Crystal; System; Theory; Remark; log10 of the ratio of the uptake rate on Mo(110) to that on Si3N4 at 150 °C
bare Mo(110) surface versus an amorphous Si3N4 surface with 4.3 NH2 per nm² and 4.3 NH per nm²; "initial uptake of Mo(CO)6 after the inhibitor benzotriazole (100 Pa; a full layer wherever it stays), precursor at 10 Pa"; transition-state theory on rev-vdW-DF2//r2SCAN+rVV10 (no better than guessing on published processes); "this method missed its lab check on sticking probabilities; first steps on ideal surfaces, not a film's selectivity; one patch of a glass that a learned potential made; the slab has a lower form; this approach missed its lab check on selectivity; uptake on Mo(110) is rough"; 20.7